Calculations on orthorhombic Y2Zn3 (space group Cmcm) with r2SCAN+SOC (remark: doubtful: it includes the strain energy of another functional's geometry) yield an E_form of -0.41 eV/atom.
With PBEsol, we obtain for cubic K2VBr6 (space group Fm-3m) (remark: without LO-TO splitting) a highest Γ-point phonon frequency of 250 cm-1.
With r2SCAN, we obtain for Zn-site Pd (Pd_Zn) in tetragonal Y5Zn2Bi (space group I4/mcm) (sublattice concentration 1/8) a density of states N(E) averaged over approximately E_F ± 0.4 eV of 0.774 states/eV per atom.
Calculations on a neutral Cl vacancy (2-fold site) in OsCl4 (space group Cmmm) (30-atom cell) with HISS yield a calculated largest eigenvalue gap in the neighborhood of the Fermi level of 1.832 eV, a calculated highest occupied to lowest unoccupied eigenvalue gap of 1.832 eV, a total magnetic moment per cell of 1 μB and a largest local spin magnetic moment μ_spin of 1.927 μB.
Calculations on Sb substituting for Te in SrCuTeF (space group P4/nmm) (1 in 8) with TM (remark: doubtful) yield a total magnetic moment per cell of 0.334 μB and a largest local spin magnetic moment μ_spin of 0.044 μB.
With r2SCAN, we obtain for the (110) surface of SrLaAgIn (space group F-43m) (8.2 Å film) a WF of 3.14 eV.
Calculations on the (110) surface of tetragonal Mg8Bi (space group I4/mmm) (slab thickness = 13.7 Å) with r2SCAN+D3(BJ) yield a WF of 3.79 eV.
Calculations on Ta substituting for La (3-fold site) in LaB2C (space group R-3m) (1 in 6) with PBEsol yield a ΔE_sub of 1.74 eV.
With HSE06, we obtain for monoclinic KLiCdO2 (space group C2/m) an E_form of -1.35 eV/atom.
With HISS, we obtain for ZrMnGe2 (space group P4/nmm) a density of states N(E) averaged over approximately E_F ± 0.4 eV of 0.307 states/eV per atom, a spin polarization near E_F of 0.18 % and a largest local spin magnetic moment μ_spin of 4.267 μB.
With r2SCAN, we obtain for the (11-20) surface of rhombohedral In2Ga2STe3 (space group R3m) (slab thickness = 4.1 Å) a surface energy per unit area of 0.09 J m-2.
With PBEsol+DMFT, we obtain for Sb substituting for S (site 1 of 6) in WVS3Se (space group P3m1) (1 in 18) a largest local d moment surviving at long times in the paramagnet of 0.543 μB and a maximum instantaneous local moment of a d shell of 1.860 μB.
With r2SCAN+SOC, we obtain for orthorhombic Ti4CoRu5Ir2Al4 (space group Imm2) (middle pair) a density of states N(E) averaged over approximately E_F ± 0.4 eV of 0.237 states/eV per atom.
With HSE06, we obtain for the (001) surface of monoclinic MgFeF4 (space group C2/c) (slab thickness = 7.1 Å) an electron affinity (EA) of 2.70 eV.
With PBEsol, we obtain for triclinic Bi3As2Se2 (space group P-1) a unit cell dimension a of 4.170 Å, a cell parameter along the b axis of 6.886 Å, a c-axis length of 7.605 Å, a density ρ of 7.868 g/cc, a nearest-neighbor distance averaged over all atoms of 2.745 Å and an average distance d_avg from As to the 5 nearest atoms of 2.948 Å.
Calculations on Sc2NiGa (space group P4/mmm) with HSE06 yield a calculated E_gap of 0.00 eV.
With r2SCAN, we obtain for a neutral C vacancy (V_C) in trigonal Ta2W4CN5 (space group P3m1) (48-atom supercell) a density of states N(E) averaged over approximately E_F ± 0.4 eV of 0.317 states/eV per atom.
Calculations on O-site Se (Se_O) (3-fold site) in monoclinic RbH3O2 (space group Cc) (sublattice concentration 1/12) with PBEsol yield a ΔE_sub of 2.21 eV.
With r2SCAN, we obtain for Al-site Cd (Cd_Al) in orthorhombic Y3AlC3 (space group Pmma) (sublattice concentration 1/4) a ΔE_sub of 0.64 eV.
Calculations on a neutral As vacancy (V_As) (site 3 of 5) in rhombohedral Ga8P3As5 (space group R3m) (48-atom supercell) with PBEsol (remark: doubtful) yield a total magnetic moment per cell of 0.375 μB and a largest local spin magnetic moment μ_spin of 0.032 μB.
With r2SCAN+rVV10, we obtain for Co substituting for Fe in Ca2FeSbO6 (space group P21/c) (1 in 4) (remark: not the ground state; doubtful: it includes the strain energy of another functional's geometry) a ΔE_sub of 1.58 eV.
With r2SCAN, we obtain for the (101) surface of tetragonal La5Cu4Zn (space group P4/mmm) (slab thickness = 3.5 Å) a density of states N(E) averaged over approximately E_F ± 0.2 eV of 1.179 states/eV per atom.
With vdW-DF-C09, we obtain for Ba2Sr2Se3Te (space group I4/mmm) an elastic stiffness constant C44 of 17.37 GPa, a Voigt-Reuss-Hill Poisson ratio ν_VRH of 0.253, a longitudinal sound speed in the polycrystalline material of 3.951 km/s, a S-wave velocity of the polycrystalline material of 2.273 km/s and an elastic-constant Debye temperature T_D of 230.5 K.
With HSE06@PBE, we obtain for the (11-20) surface of rhombohedral MgS2 (space group R-3m) (slab thickness = 9.8 Å) a calculated E_gap of 2.11 eV.